LDA run on Y2Pd6B (R-3m), (10-11) surface, 9.7 Å film finished: work function = 4.73 eV
r2SCAN run on Mg3Ir2CuIn3(10-10) surface (#189), thickness t = 19.8 Å finished: work function = 4.16 eV